Calculated properties

pristine TiN(100), reaction [C6H5N]H* + AlHMe2 → [C6H5N]AlHMe* + CH4 (AlHMe2 = hydridodimethylaluminium) at a full inhibitor layer of aniline (bound by aniline → C6H6N* + ½ H2; 4.5 per nm²), 1.78 nm² of surface per supercell by r²SCAN+rVV10 (remark: not checked against measurements; the top may be a constrained point on the way into the layer) => transition-state energy relative to the separated reactants 0.44 eV
hydroxylated monoclinic HfO2(-111), with 2.3 terminal OH and 2.3 bridging OH per nm², reaction MoCl5 → MoCl4* + Cl*, 1.31 nm² cell by rev-vdW-DF2//r²SCAN+rVV10 (remark: r2SCAN+rVV10 missed its lab check on barriers; a higher saddle may lie on the way; an unconfirmed saddle; other bonds change too; the saddle covers only part of the step; the saddle may be that of another motion) => transition-state energy relative to the separated reactants -2.47 eV
clean ruthenium (0001) surface, reaction [C3H4F3S]* + Ru(EtCp)2 → EtCp* + [C3H4F3S]Ru(EtCp) (Ru(EtCp)2 = bis(ethylcyclopentadienyl)ruthenium) at a full inhibitor layer of CF3C2H4SH (bound by CF3C2H4SH → C3H4SF3* + ½ H2; 5.7 per nm²), less one molecule per cell,, 1.57 nm² of surface per supercell by r²SCAN+rVV10 (remark: not checked against measurements; an inhibitor lifts off the surface, over an unknown barrier; includes a rearrangement of the surface; the reference layer relaxed to a lower form; the top may be a constrained point on the way into the layer) => transition-state energy relative to the separated reactants 3.48 eV
amorphous SiO2 surface with an OH density of 4.1 nm⁻², reaction O-H* + Ru(EtCp)2 → O-Ru(EtCp)* + EtCpH (Ru(EtCp)2 = bis(ethylcyclopentadienyl)ruthenium) at a full inhibitor layer of (dimethylamino)dimethyl(octyl)silane (bound by SiMe2(nOct)(NMe2) + H* → SiC10H23* + C2H7N; 2.8 per nm²), less one molecule per cell,, 1.45 nm² of surface per supercell by ωB97M-V//r²SCAN+rVV10 (remark: not checked against measurements; an unconfirmed saddle; one patch of a glass that a learned potential made; the reference layer relaxed to a lower form; the slab has a lower form) => transition-state energy relative to the separated reactants 1.25 eV, activation energy E_a referenced to the adsorbed state 2.23 eV